{"compound": "Hf2ZrCo", "space_group": "Cmc2_1, no. 36", "method": "HSE12s", "calculated band gap [eV]": 0.00}
{"compound": "Hf2Ni2Zn3", "space_group": "C2/m, no. 12", "method": "HISS+SOC", "calculated band gap [eV]": 0.00}
{"compound": "La2ScGe2", "space_group": "P4/mbm", "system": "(100) surface, 11.2 Å film", "method": "DFT-HSE06", "calculated band gap [eV]": 0.00}
{"compound": "ordered Ga0.5Al0.5Te0.375Se0.125S0.5", "space_group": "P3m1, no. 156", "method": "r2SCAN+D3(BJ)", "calculated band gap [eV]": 1.34}
{"compound": "RhNiCuGa", "space_group": "F-43m, no. 216", "method": "EV93", "calculated band gap [eV]": 0.00}
{"compound": "PbSn2Se2Te (11-20)", "space_group": "P3m1, no. 156", "system": "8.6 Å film", "method": "MS-B86bl", "calculated band gap [eV]": 0.99}
{"compound": "Ga-III (101)", "space_group": "I4/mmm, no. 139", "system": "9.5 Å film", "method": "HSE12s", "calculated band gap [eV]": 0.00, "experimental value": "bulk Ga (Cmce): band gap = 0 eV (a metal, no gap)"}
{"compound": "V4WRu", "space_group": "Cmmm", "system": "(100) surface, 6.3 Å film", "method": "DFT-HSE06", "calculated band gap [eV]": 0.00}